compound, symmetry, system, method, remark, result
InCoTiS3, "P21/m, #11", "neutral S self-interstitial (S_i), supercell of 36 atoms", PBEsol, -, mean density of states in a window of roughly ±0.4 eV centred on EF 0.533 states/eV per atom; spin polarization near the Fermi level -3.44 %; total spin magnetic moment of the cell 1.688 Bohr magnetons; largest on-site spin moment 0.699 Bohr magnetons
HfTiAsP, "P-6m2, #187", "Si atom occupying an As lattice site (Si_As) (next to 6 Hf), x_Si = 12.5%", r²SCAN, -, a 3.636 Å; c 12.20 Å; average of the 6 shortest interatomic distances from the doping site 2.705 Å; ΔV_atom/V_atom -0.012 %
HfZr2N, "R-3m, #166", "F atom occupying a N lattice site (F_N), 1/7 substitution", PBEsol, -, mean density of states in a window of roughly ±0.4 eV centred on EF 0.963 states/eV per atom
Sc2SeS, "R3m, #160", "neutral C interstitial defect (C_i), supercell of 52 atoms", HSE06, "doubtful: the average over energy may be far from the value at the Fermi level itself, and can even change the other way", mean density of states in a window of roughly ±0.4 eV centred on EF 0.228 states/eV per atom
HfWN2, P-6, -, PBEsol, -, E_f -1.20 eV atom⁻¹
AgCrP2S6, "P2/c, #13", "isolated sheet, 1L", LDA, not the ground state, conduction band minimum below the vacuum level 5.12 eV
RbK5As2, "P3m1, #156", -, HSEsol, -, theoretical smallest valence-to-conduction band gap at the same k-point 0.674 eV
Ti2CuAl, Pmmm, -, r²SCAN, -, a 2.870 Å; lattice parameter b 3.942 Å; c 10.61 Å
Zn3Ta2O8, "C2/c, #15", "Cr atom occupying a Ta lattice site (Cr_Ta), 1/4 substitution", r²SCAN, doubtful, substitution energy E_sub 4.97 eV
rock-salt BaO, Fm-3m, "Si substituting for O, 3.7% Si", r²SCAN, -, total spin magnetic moment of the cell 2 Bohr magnetons
HfZrW2C4, "C2/m, #12", "(010) facet, film 6.3 angstroms in thickness", r²SCAN, -, specific surface energy 3.02 J m-2
KLi2VO4, "I-42m, #121", -, PBEsol, doubtful, reciprocal of the direction-averaged inverse hole effective mass 2.728 m0